tetragonal PdAu in P4/nmm was studied in WC (remark: doubtful: the average over energy may be far from the value at the Fermi level itself, and can even change the other way), where its N(E) within ~0.4 eV of E$_{F}$ equals 0.773 states/eV per atom.
Within AM05, Ru2P in Pnma (-1% biaxial strain in the (001) plane) is found to have a N(E) within ~0.4 eV of E$_{F}$ of 0.866 states/eV per atom.
hexagonal Ti$_{3}$MoS$_{8}$ in P$\bar{6}$m2 (uniaxial strain ε = +0.8% along [11$\bar{2}$0]) was studied in GFN1-xTB (tight binding), where its N(E) within ~0.4 eV of E$_{F}$ equals 0.540 states/eV per atom, its strain energy per atom equals 0.460 meV atom⁻¹ and its uniaxial stress (+ tensile, − compressive) equals 0.873 GPa.
Within TPSS, VW4Si10 in I4/mmm (at 2 GPa) is found to have a N(E) within ~0.4 eV of E$_{F}$ of 0.207 states/eV per atom.